| crystal | space group | case | functional | result | observed |
|---|---|---|---|---|---|
| La4Ge3S12 | R3c | (10-10) surface, ending in Ge over LaS and, on the other side, ending in S over Ge | r2SCAN | surface energy averaged over both terminations 0.60 J/m^2; energy of occupied surface states above the valence band maximum 0.88 eV; E_CBM − ESS (lowest unoccupied surface state) 0.54 eV; average tensile surface stress (τ11 + τ22)/2 0.7 N/m | - |
| wurtzite GaSb | P63mc | (21-30) surface, ending in GaSb over GaSb, from the bulk band edges | r2SCAN+rVV10 | ionization potential (IP) 4.49 eV | GaSb (F-43m): ionisation energy = 4.71 eV (photothreshold) |